First-principles data

| Compound | Symmetry | System | Method | Atomic volume [A^3/atom] |
|---|---|---|---|---|
| B4 Bi1 S1 Zr4 | P-6m2, No. 187 | - | PBEsol | 14.0 |
| Mn3 O7 Zn1 | P6_3, No. 173 | - | r²SCAN | 10.4 |
| Al3 Ir1 Nb2 | P6_3/mmc, No. 194 | - | PBEsol | 15.3 |
| O4 Rh1 V1 | P2/c, No. 13 | spin polarisation off | r2SCAN+U | 9.9 |